DFT results

DFT-HSE06 gives the oxygen self-interstitial in GaInO$_4$Zn (P2/m) (Ga and Zn arranged in rows, -1 charge state, total spin 1/2, symmetry close to Cs) (remark: this charge is never the stable one; the state is in doubt) a spin population summed over all Ga atoms of -0.01 electrons, a spin population summed over all In atoms of 0.00 electrons, a spin population summed over all O atoms of 1.02 electrons and a spin population summed over all Zn atoms of -0.01 electrons.